We ran r2SCAN+rVV10 on atomic N adsorbed on hydroxylated monoclinic HfO2(-111), with 2.3 terminal OH and 2.3 bridging OH per nm² (surface coverage 0.76 /nm²) (remark: a bond of the surface opens) and found that its surface deformation energy is 3.45 eV, its interaction energy of the deformed adsorbate and surface is -5.11 eV, its non-local van der Waals contribution to the adsorption energy is -0.10 eV, its adsorption ΔZPE is 0.11 eV and its maximum harmonic frequency of the adsorbate is 1177 1/cm.

When the surface reaction AlHF_ads → AlF_ads + H_ads on single-crystal Mo(110) is calculated with rev-vdW-DF2 (remark: this method puts whole depositions too far uphill), the reaction energy for separately adsorbed reactants and products is -0.33 eV.

We ran HSE06 at r2SCAN's lattice on a nitrogen substitutional on oxygen adjacent to a hafnium substitutional on silicon in quartz (silicon dioxide) [P3221] (charge +2, C1 symmetry, local vibrational mode: the only one, mainly a stretch of O-N) (remark: its lab check passed, but had no case like this; may lie within the host's longitudinal optical band) and found that its ω_harm is 1389 1/cm.

When gaseous In(tBu)3⁺ (doublet, cation of: tris(tert-butyl)indium) is calculated with ωB97X-D3(BJ), the In Hirshfeld charge is 0.62 e, the least positive Hirshfeld charge on one tert-butyl ligand is 0.04 e, the most positive Hirshfeld charge on one tert-butyl ligand is 0.30 e, the integrated spin density on the In atom (Hirshfeld partitioning) is 0.11, the lowest Hirshfeld spin population on one tert-butyl ligand is 0.05 and the highest Hirshfeld spin population on one tert-butyl ligand is 0.78.

When the gas-phase reaction Te(SMe)2 → Te(SMe) + SMe is calculated with a collision-limit estimate on PBE0-D3(BJ) (remark: not checked against measurements), the log₁₀ of the upper-bound high-pressure-limit rate coefficient in s⁻¹ at 200 °C is -4.3, the log₁₀ of the upper-bound high-pressure-limit rate coefficient in s⁻¹ at 300 °C is -0.3 and the log₁₀ of the upper-bound high-pressure-limit rate coefficient in s⁻¹ at 400 °C is 2.5.

When I in place of one Ru atom in the top plane of the Ru(10-10) surface (I relaxes off the site) is calculated with RPBE on rescaled rev-vdW-DF2 geometries (remark: the same calculation in rev-vdW-DF2 missed its lab check on pure metals; metastable, as the impurity lies lower away from the site), the I_Ru defect formation energy with chemical potentials fixed by gas-phase HI minus ½ H2 for I and the elemental solid for Ru is -0.63 eV and the segregation energy E_seg with respect to the same type of site at a depth of 4.6 Å (negative if this site is favoured) is -4.87 eV.

We ran HSE06 hybrid DFT on a carbon monovacancy adjacent to a silicon-on-carbon antisite in 4H-carborundum (4H polytype, charge -1, spin 1/2, on the quasi-cubic site of C and the quasi-cubic site of C, about C1 symmetry, nucleus: Si with 4 C at 1.87 to 1.89 Å, 3.17 Å from the atom with the most spin) and found that its net unpaired spin inside the atomic Voronoi polyhedron is 0.005 electrons, its s-orbital spin population in the atom's PAW sphere is 0.002 electrons and its PAW-sphere p spin population of the atom is 0.001 electrons.

When a Zn atom (bonded to 4 O; 3.71 Å from the defect) at an O vacancy (charge 0; the missing O was bonded to 4 Zn; nearest metals Zn at 1.6 Å, Zn at 1.7 Å, Zn at 1.8 Å, Zn at 1.9 Å and Zn at 2.7 Å) in amorphous In-Ga-Zn oxide (In:Ga:Zn = 1:3:6) is calculated with r2SCAN meta-GGA (remark: not checked against measurements; a learned potential made the glass; with the core hole its sign may differ), the initial-state Zn 1s binding energy relative to the average for zinc in the defect-free film is -0.23 eV and the defect-induced initial-state shift in the Zn 1s binding energy of the same atom is 0.05 eV.

When an O atom (neighbours Ga at 1.89 Å (which has 4 O), Ga at 1.92 Å (4 O), In at 2.25 Å (5 O), In at 2.53 Å (5 O); 2.51 Å from the defect) at an O vacancy (charge +2; the missing O was bonded to 1 In and 3 Ga; nearest metals In at 2.0 Å, Ga at 2.2 Å, Ga at 2.4 Å, Ga at 2.8 Å and Ga at 3.3 Å) in a-InGaO (In:Ga = 1:5) is calculated with HSE06 on r2SCAN geometries (remark: such values missed their lab check; a learned potential made the glass; includes a lasting rearrangement of the glass; the sign means little, as η is near 1), the ¹⁷O quadrupole coupling constant (C_Q) is 3.11 MHz and the η (EFG) is 0.90.

When an O atom (bonded to 3 Si at 1.74 to 1.80 Å; 0.1 Å from the defect's centre; 3.0 Å into the amorphous Si4O5N2 from the interface) at an N vacancy (charge +1; 3.0 Å into the amorphous Si4O5N2 from the interface) in a stack of Si4O5N2-on-silicon system with (001) substrate orientation is calculated with HSE06 hybrid DFT (remark: one small model of the interface; atoms move off their sites), the IAO atomic charge of oxygen in the electronic ground state is -0.83 e.

When a Ga atom (bonded to 4 O; 3.71 Å from the defect) at an O vacancy (charge 0; the missing O was bonded to 2 In and 1 Ga; nearest metals Ga at 1.6 Å, In at 1.9 Å, In at 2.6 Å, Zn at 2.7 Å and Zn at 2.9 Å) in amorphous In-Ga-Zn-O (In:Ga:Zn = 2:1:1) is calculated with LAK on r2SCAN geometries (remark: such values missed their lab check; a learned potential made the glass), the gallium-71 quadrupolar coupling C_Q is -19.6 MHz.

We ran scalar-relativistic ωB97M-V on the Ni–La pair (neutral atoms, isolated) (lowest electronic state found, relative to the separated-atom limit) (remark: not checked against measurements) and found that its V(r = 0.7 Å) is 702.2 eV, its V(r = 0.8 Å) is 411.1 eV, its V(r = 0.9 Å) is 239.8 eV, its V(r = 1 Å) is 140.9 eV, its V(r = 1.1 Å) is 83.98 eV and its V(r = 1.2 Å) is 50.34 eV.

We ran r2SCAN meta-GGA on an O atom (bonded to 3 In and 1 Ga; 3.48 Å from the defect) at an O vacancy holding one H (charge -1; as H on metal; the missing O was bonded to 1 In, 1 Ga and 2 Zn; nearest metals Zn at 1.9 Å, Zn at 2.1 Å, In at 2.7 Å, Ga at 2.7 Å and Zn at 3.1 Å) in glassy InGaZnO4 (remark: such values missed their lab check; a learned potential made the glass; metals trap two of the electrons, and in HSE06 such forms are almost never as stable as charge +1) and found that its ¹⁷O quadrupole coupling constant (C_Q) is 2.38 MHz and its η (EFG) is 0.37.

We ran DD-RSH-CAM on substitutional vanadium in diamond cubic elemental silicon [Fd-3m] and found that its nearest-neighbor V-Si distance (charge state +1) is 2.52 Å, its Δr(V) from the lattice site, q = +1 is 0.23 Å, its nearest-neighbor V-Si distance (charge state 0) is 2.48 Å, its Δr(V) from the lattice site, q = 0 is 0.32 Å, its nearest-neighbor V-Si distance (charge state -1) is 2.43 Å and its Δr(V) from the lattice site, q = -1 is 0.13 Å.

We ran harmonic transition-state theory on r2SCAN+rVV10//rev-vdW-DF2 on the reaction CCH2CHC* + O* → CCHCHC* + OH* on Ir(211) (remark: the same calculation in rev-vdW-DF2 missed its lab check on barriers) and found that its log10 of the forward rate coefficient in s⁻¹ per surface site at 200 °C, for unit coverages of the reactants is 0.8, its log10 of the forward rate coefficient in s⁻¹ per surface site at 300 °C, for unit coverages of the reactants is 2.9, its log10 of the forward rate coefficient in s⁻¹ per surface site at 400 °C, for unit coverages of the reactants is 4.4 and its base-10 logarithm of the per-site reverse rate constant in s⁻¹ at 300 °C and unit coverages is 2.4.

When the reaction YH2* + F* + SiH4(g) → YH3* + SiH3F(g) at a top Y atom (originally bonded to 8 F) on YF3(010) slab (A = 1.66 nm² per surface cell) is calculated with ωB97M-V//r2SCAN+rVV10 (remark: not checked against measurements), the reaction energy of the ligand's uptake is 1.26 eV.

We ran PBEsol ΔSCF on r2SCAN geometries on a gallium substitutional on phosphorus in ZB indium(III) phosphide (charge -2, atom: P with 4 In at 2.53 to 2.60 Å, 4.2 Å from the defect) (remark: such values missed their lab check, which had only other elements; one k-point can split like atoms by about 0.3 eV) and found that its P 2p core-level shift (CLS) referenced to the ideal bulk crystal is -0.53 eV.

When the gas-phase ion-pair formation e⁻ + ZrCl3(dmp) → ZrCl3⁻ + dmp⁺ (rearranged) + e⁻ (dmp: 3-dimethylaminopropyl) is calculated with r2SCAN-D4//ωB97X-D3(BJ) (remark: not checked against measurements; a ground state's spin is unsure), the 0 K thermochemical threshold energy is 7.36 eV.

When the gas-phase reaction AlH2(OiPr) → AlH3 + Me2CO is calculated with CCSD(T)//PBE0-D3(BJ) (remark: not checked against measurements; the saddle lies below the separated products), the ΔH^‡(298 K), single step is 136.3 kJ/mol.

We ran r2SCAN+rVV10//rev-vdW-DF2 on adsorbed C2H4 on the Al/Rh-terminated (110) surface of RhAl (lateral cell area: 1.01 nm²) (remark: not checked against measurements; a forced packing, past saturation) and found that its average binding energy per adsorbate at 6.9 per nm², with negative meaning bound is -0.63 eV and its average binding energy per adsorbate at 7.9 per nm², with negative meaning bound is -0.33 eV.

We ran r2SCAN+rVV10//rev-vdW-DF2 on the reaction Ni(EtCp)2(g) + 2 SiH4(g) → NiSi2(s) + 2 EtCpH(g) + 3 H2(g) (EtCpH: 1-ethylcyclopentadiene) (remark: this method missed its lab check, putting depositions too far uphill) and found that its electronic energy of reaction is -2.01 eV, its Gibbs reaction energy at 200 °C, all gases at 1 bar each is -3.03 eV, its Gibbs reaction energy at 300 °C, all gases at 1 bar each is -3.25 eV and its Gibbs reaction energy at 400 °C, all gases at 1 bar each is -3.47 eV.

We ran optB88-vdW//r2SCAN+rVV10 on the reaction MoCl5 → MoCl4* + Cl* on pristine amorphous Al2O3 (slab cell with a surface area of 1.11 nm²) (remark: not checked against measurements; one patch of a glass that a learned potential made) and found that its reaction energy with the products still adsorbed, referenced to the separated reactants is -3.08 eV.

We ran ωB97M-V//ωB97X-D3(BJ) on the breakup of the free negative ion SiCl2(NCO)⁻ into SiCl(NCO) and Cl⁻ fragments (remark: not checked against measurements) and found that its reaction energy for dissociation at 0 K is 2.17 eV.

We ran harmonic transition-state theory on rev-vdW-DF2 on the formation of TiI3* and an adsorbed iodine atom from TiI4* on silicon-terminated C49-type TiSi2(021) (Miller indices for a < c < b) (remark: this method missed its lab check on barriers; the saddle has no imaginary mode on a rigid slab; the surface itself rearranges; it probably has a faster way to split) and found that its base-10 logarithm of the per-site reverse rate constant in s⁻¹ at 300 °C and unit coverages is 6.3 and its log10 of the probability of reaction per surface impingement from the gas at 300 °C is 0.0.